r2SCAN+U gives columbite-type NiV2O6 (Pbcn) (remark: the magnetic order is undecided) a maximum on-site magnetic moment of 1.67 μ_B, a magnetic polarization J of 0.26 T and a ferromagnetic stabilization energy relative to the lowest competing magnetic order of 0.0 meV per magnetic atom. PBEsol predicts that Ru3 Sc1 Ti2 (P4/mmm) has a bulk modulus K of 205 GPa. r2SCAN+U predicts that CaVO3 (P-1) has a heat of formation of -2.88 eV/atom. PBE0 predicts that Ba2SiO3(CN2) (R-3c) (no spin) has a computed E_g (direct) of 5.43 eV and a ρ of 3.88 g/cm3. r2SCAN predicts that CoBO3 (P6322) has a shear modulus of elasticity of 160 GPa and an elastic modulus (E) of 390 GPa. PBEsol, with HSE06's band energies gives alpha-AgGaO2 (R-3m) (carriers: electrons) a best-axis electron mobility from a full-matrix-element calculation of 450 cm²/(V s), a μ_n in the basal plane of a hexagonal, trigonal or tetragonal structure of 240 cm²/(V s), a μ_e along c of 450 cm²/(V s), an electron weighted mobility μ_w (mobility × DOS mass^(3/2)) of 73 cm²/(V s), a momentum relaxation time τ_m of electrons of 66 fs and an absolute value of the Seebeck coefficient S at n = 10¹⁸ cm⁻³ (n-type, same model) of 320 μV/K. AMSET without the carriers' screening of phonons (r2SCAN's bands fitted to HSE06's, with spin-orbit coupling) predicts that Ni3 O14 Pd1 Tl4 (R-3m) (temperature: 900, bands: hse06, carriers: electrons, doping: 19) has an electron mobility at 900 K (AMSET) of 1 cm²/(V s), an AMSET electron mobility along the second-best axis at 900 K of 2 cm²/(V s), a relative contribution of polar optical phonons to electron scattering in the pure crystal at 900 K of 89 %, a 1/τ_POP (electrons, pure crystal, 900 K) of 368.7 per ps, an electron mobility at n = 10¹⁹ cm⁻³ and 900 K (AMSET) of 1 cm²/(V s) and an electrical conductivity at an electron concentration of 10¹⁹ cm⁻³ and 900 K (AMSET) of 2 S/cm. HSE06 gives B2O3 (Cm) a computed bandgap energy of 8.30 eV. Experimentally, B2O3 (phase not stated) has a band gap of 9.0 eV. phonons alone in r2SCAN, at 300 K predicts that Ag5 Ca1 (P6/mmm) has an electron MFP at 300 K of 16.0 nm. r2SCAN predicts that Au1 Cl6 Cs1 Ge2 (110) (Pa-3) has a γ_surf of 0.09 J m⁻². r2SCAN gives O6 W2 Y1 (Pmc21) a heat of formation of -2.59 eV/atom. r2SCAN gives Ag2Hg2AsI3 (Pmc21) (no spin) a computed bandgap energy of 0.71 eV.